the Σ3 (110) twist grain boundary in bcc Mo, pulled along its normal at 0 K with the lateral lattice held, 39-site bicrystal 2.7 Å across at its narrowest with boundaries 15 Å apart, 450 eV cutoff, strain counted from the clean bicrystal's length, tension positive
functional: r2SCAN meta-GGA
normal stress (at 18% strain): 40.8 GPa
normal stress (at 18.75% strain): 41.3 GPa

Ti substituting for Cu at the Σ5 (210)[001] symmetric tilt grain boundary in fcc Cu, one Ti atom per 0.14 nm² of boundary, pulled along its normal at 0 K with the lateral lattice held, 30-site bicrystal 3.6 Å across at its narrowest with boundaries 12 Å apart, strain counted from the clean bicrystal's length, tension positive
functional: DFT (PBEsol)
normal stress (at 0% strain): 0.4 GPa
normal stress (at 3% strain): 5.8 GPa
normal stress (at 6% strain): 10.0 GPa
normal stress (at 9% strain): 13.5 GPa
normal stress (at 12% strain): 16.0 GPa
normal stress (at 15% strain): 17.7 GPa